- amorphous InGaZnO4, Ga atom (bonded to 4 O; 3.23 Å from the defect) at interstitial H (charge -1; as H on metal; nearest metals In at 1.9 Å, In at 2.0 Å, Ga at 3.2 Å, Ga at 3.3 Å and Ga at 3.4 Å): HSE06 on r2SCAN geometries (remark: such values missed their lab check; a learned potential made the glass; usually not the lowest form at this charge; includes a lasting rearrangement of the glass) ⁷¹Ga NMR quadrupolar coupling parameter C_Q 17.5 MHz
- F at an interstitial site in amorphous In-Ga-Zn oxide (In:Ga:Zn = 1:3:6 at. ratio), at a site where it rests at charge -1 as a fluoride ion, with F bonded to Ga at 1.91 Å, Ga at 2.02 Å, Fermi level at the conduction band minimum, against ½F2: r2SCAN meta-GGA (remark: a learned potential made the glass; not checked against measurements; one site in one model) formation energy in charge state -1 -3.40 eV
- amorphous 4:1:1 indium-gallium-zinc oxide, Ga atom (bonded to 5 O at 1.85 to 2.07 Å) (the lower in coupling of 2 such), defect-free, quenched sample 2: r2SCAN with semicore states (remark: such values missed their lab check; a learned potential made the glass) ⁷¹Ga NMR quadrupolar coupling parameter C_Q -13.2 MHz
- oxygen vacancy in amorphous In2O3, 180-atom sample no. 1, Fermi level at the conduction band minimum, against ½O2: r2SCAN meta-GGA (remark: a learned potential made the glass; not checked against measurements) formation energy of the energetically most favourable site, charge +2 0.98 eV, formation energy of the energetically most favourable site, charge 0 2.42 eV
- SiO2(101) (α-cristobalite, OSiMe3: 2.4 nm⁻², OH: 2.4 nm⁻²), surface Si atom (bonded to 4 O; 4.9 Å below the surface's top heavy atom; one of 4 alike): PBEsol ΔSCF on r2SCAN+rVV10 geometries (remark: its lab check passed, but had no case like this; one of several forms of this termination) Si 2p3/2 core-electron binding energy (CEBE) relative to vacuum after calibration to a single measured line 107.60 eV, ΔBE(Si 2p3/2) vs. the substrate peak 0.02 eV
- bare monoclinic HfO2(-111), F atom (bonded to 3 Hf of the surface) of reacted F2 (split into 2 × F (on Hf)), coverage 0.76 per nm²: PBEsol ΔSCF on r2SCAN+rVV10 geometries (remark: not checked against measurements; other products may be lower) chemical shift ΔEb of the fluorine 1s binding energy relative to fluorine bonded to fluorine in F2 vapour -7.51 eV
- Ru(acac)2(CO)2 adsorbed on Al-terminated RuAl(100) precovered with 1.9 acac per nm², 1.61 nm² cell, acac: acetylacetonate: r2SCAN+rVV10//rev-vdW-DF2 (remark: the same calculation in rev-vdW-DF2 missed its lab check on clean surfaces) E_ads (negative if bound) -3.29 eV, weakening of adsorption relative to the clean surface (positive if weaker) 0.61 eV
- hydrogen-passivated Si(100)-2×1 surface with one hydrogen atom on each dimer atom, etch step (*Si)2(*SiH)SiH + NF2(g) → (*Si)2(*SiH)Si• + NHF2(g) (NF2• taking H), 1.18 nm² cell: RPBE//r2SCAN+rVV10 (remark: not checked against measurements) adsorption energy ΔE_ads of the unreacted species (more negative = more strongly bound) 0.16 eV, reaction energy from separated reactants to separated products 0.18 eV, ΔE_rxn from isolated reactants to adsorbed products (before desorption) 0.30 eV, desorption energy of the gas-phase product -0.12 eV